DFT results

1. monoclinic Cd4SSeTe2 (Cm): PET-MAD-S 1.6 (machine-learned potential) E_f -0.65 eV/atom
2. orthorhombic WRuO5 (Amm2): PBE+rVV10L (remark: doubtful: it includes the strain energy of another functional's geometry) E_f -1.60 eV/atom